Computed values

Ag2RuBr6 [R-3] was studied in HSE06+D3(BJ), where its net moment equals 0.22 μB per atom.
A neutral vacant oxygen site (site 1 of 2) in LiBC₂O₄F₂ [Cmcm] (vs. pure elements, 40 atoms/cell) was studied in DFT (LDA) (remark: doubtful: it includes the strain energy of another functional's geometry), where its defect formation energy equals 5.42 eV.
KCaBrI₂ [P2₁/m] was studied in DFT (r2SCAN), where its lattice constant a equals 8.966 Å, its lattice constant b equals 4.642 Å, its lattice constant c equals 10.26 Å, its density equals 3.273 g/cm³, its mean distance to the nearest neighbour equals 3.026 Å and its β of the conventional cell equals 101.2 °.
Within MS1, neutral vanadium on the ruthenium site in V₇Ru [Im-3m] (Ru-rich environment, 32 atoms per supercell) (remark: doubtful: it includes the strain energy of another functional's geometry) is found to have a defect formation energy of 1.72 eV.